compound  system  method  remark  quadrupole coupling C_Q of ¹⁷O [MHz]  field-gradient asymmetry η
a-InGaZnO4 cooled at a rate of 270 × 10¹² K/s  O atom (neighbours Zn at 1.92 Å (which has 4 O), Ga at 1.99 Å (5 O), In at 2.05 Å (4 O), Zn at 2.14 Å (5 O); 1.76 Å from the defect) at an O vacancy (charge +2; the missing O was bonded to 2 In and 2 Zn; nearest metals Zn at 1.6 Å, Zn at 1.9 Å, In at 2.5 Å, In at 2.6 Å and Ga at 3.0 Å)  HSE06 on r²SCAN geometries  such values missed their lab check; a learned potential made the glass; includes a lasting rearrangement of the glass  -2.60  0.38